{"compound": "Sc3AlB", "space_group": "Pm-3m", "method": "isotropic Eliashberg theory in PBEsol", "isotropic Eliashberg Tc [K]": 7.3}
{"compound": "B3 MgS", "method": "r2SCAN+rVV10", "frequency of the lowest Γ-point optical mode [cm⁻¹]": 340, "max. Gamma-point phonon frequency (incl. LO/TO splitting) [cm⁻¹]": 437, "average polar-mode frequency ⟨ω⟩ [cm⁻¹]": 340}